Task: estimate the r2SCAN+rVV10 result for Cs3CdI5 in I4/mcm.
Answer: V/N 47 Å³ per atom

Q: What does r2SCAN meta-GGA give for Li2HgSiO4 in I-42m?
A: The V/N is 11 Å³ per atom.

Task: estimate the r2SCAN meta-GGA result for ZnHfF6 in R-3.
Answer: V/N 14 Å³ per atom

Q: What does r2SCAN+rVV10 give for Zn2SbI in I-42d?
A: The V/N is 30 Å³ per atom.